Computed values

| Compound | Space group | Theory | Reflectivity at 450 nm [%] | Reflectivity at 550 nm [%] | Reflectivity at 633 nm [%] | Reflectivity at 650 nm [%] |
|---|---|---|---|---|---|---|
| Au$_{8}$Ga$_{2}$Si (gold gallium silicide) | C2/m | r²SCAN | 71 | 72 | 75 | 74 |
| ScIr$_{5}$P (scandium iridium phosphide) | P4/mmm | r²SCAN | 51 | 51 | 52 | 53 |
| Ti$_{8}$Sn$_{4}$ON$_{3}$ | P$\bar{3}$m1 | r²SCAN | 48 | 55 | 53 | 53 |
| ScMgAg intermetallic | I4mm | r²SCAN | 41 | 51 | 48 | 49 |
| Hf$_{4}$Cu$_{2}$S (hafnium copper sulfide) | C2/m | r²SCAN | 42 | 49 | 52 | 52 |
| YZnGe2 | I4/mmm | r²SCAN | 49 | 45 | 50 | 53 |
| La2Pd3ZnP4 | P-4m2 | r²SCAN | 46 | 43 | 41 | 41 |
| MgNbB$_{4}$ (magnesium niobium boride) | P6/mmm | r²SCAN | 41 | 45 | 52 | 52 |